First-principles data

DFT-LDA predicts that polar orthorhombic ZrO$_2$ (Pca2₁) with C on 3.12% of anion sites, charge-compensated by vacancies on 3.12% of O sites (σ = 0, Zr$_{32}$C$_2$O$_{60}$ simulation cell, monodomain, direction 1 = longest axis, direction 3 = +P defined from the fluorite structure) (remark: not checked against measurements) has an elastic constant C$_{44}$ of 70 GPa, an elastic constant C$_{55}$ of 75 GPa and an elastic constant C$_{66}$ of 104 GPa.
r2SCAN+rVV10 gives Pca2₁ HfO$_2$ with 3.12% Y on cation sites and 1.56% H on anion sites (zero external stress, one Hf$_{31}$YO$_{63}$H SQS supercell, one domain, index 1 for the long axis and 3 for the polar axis, pointing along P relative to fluorite) (remark: not checked against measurements) an elastic constant C$_{44}$ of 97 GPa, an elastic constant C$_{55}$ of 96 GPa and an elastic constant C$_{66}$ of 137 GPa.
r²SCAN gives polar orthorhombic (Pca21) ZrO2 with Nd on 6.25% of the cation sites and compensating vacancies on 1.56% of the O sites ((001) film at 0% biaxial strain, one quasi-random Zr30Nd2O63 cell, single domain, axis 1 the long one and 3 along the polarization as counted from fluorite) (remark: not checked against measurements) an elastic constant C$_{44}$ of 80 GPa, an elastic constant C$_{55}$ of 70 GPa and an elastic constant C$_{66}$ of 103 GPa.
DFT-LDA predicts that polar o-ZrO$_2$ co-doped on the cation sublattice with Ge (6.25%) and Sn (6.25%) (zero external stress, one Zr$_{28}$Ge$_2$Sn$_2$O$_{64}$ SQS supercell, one domain, index 1 for the long axis and 3 for the polar axis, pointing along P relative to fluorite) (remark: not checked against measurements) has an elastic constant C$_{44}$ of 78 GPa, an elastic constant C$_{55}$ of 62 GPa and an elastic constant C$_{66}$ of 106 GPa.
HSE gives polar orthorhombic (Pca21) HfO2 with Ca on 3.12% of the cation sites and Mo on 3.12% of the cation sites (stress-free, one quasi-random Hf30CaMoO64 cell, single domain, axis 1 the long one and 3 along the polarization as counted from fluorite) (remark: not checked against measurements) an elastic constant C$_{44}$ of 93 GPa, an elastic constant C$_{55}$ of 79 GPa and an elastic constant C$_{66}$ of 124 GPa.
GGA-PBEsol predicts that polar o-ZrO$_2$ co-doped on the cation sublattice with Sc (6.25%) and W (3.12%) (zero external stress, one Zr$_{29}$Sc$_2$WO$_{64}$ SQS supercell, one domain, index 1 for the long axis and 3 for the polar axis, pointing along P relative to fluorite) (remark: not checked against measurements) has an elastic constant C$_{44}$ of 80 GPa, an elastic constant C$_{55}$ of 80 GPa and an elastic constant C$_{66}$ of 116 GPa.
r2SCAN+rVV10 predicts that polar orthorhombic (Pca21) HfO2 with Sr on 6.25% of the cation sites and Nb on 12.5% of the cation sites (stress-free, one quasi-random Hf26Nb4Sr2O64 cell, single domain, axis 1 the long one and 3 along the polarization as counted from fluorite) (remark: not checked against measurements) has an elastic constant C$_{44}$ of 85 GPa, an elastic constant C$_{55}$ of 78 GPa and an elastic constant C$_{66}$ of 116 GPa.
GGA-PBEsol gives polar orthorhombic (Pca21) ZrO2 with Eu on 12.5% of the cation sites and compensating vacancies on 3.12% of the O sites (stress-free, one quasi-random Zr28Eu4O62 cell, single domain, axis 1 the long one and 3 along the polarization as counted from fluorite) (remark: not checked against measurements; a more distorted form of the stress-free polar phase is lower) an elastic constant C$_{44}$ of 65 GPa, an elastic constant C$_{55}$ of 62 GPa and an elastic constant C$_{66}$ of 92 GPa.